Simulation summary

With DFT-PBEsol, we obtain for substitutional arsenic on the oxygen site (As$_{\mathrm{O}}$) in m-hafnium(IV) oxide (As relaxed away from the three-coordinate oxygen site, -1 charge state) a closest As···O contact distance among O atoms adjacent to As or to its site before relaxation of 2.80 Å, an As–O stretching force constant for the nearest O among the neighbors of As and of its initial site of 3.6 eV/Å², a distance r(As–O) to the 2nd nearest of the O atoms adjacent to As or to its site before relaxation of 2.94 Å and an As–O stretching force constant for the 2nd nearest O atom among the neighbors of As and of its initial site of 2.5 eV/Å².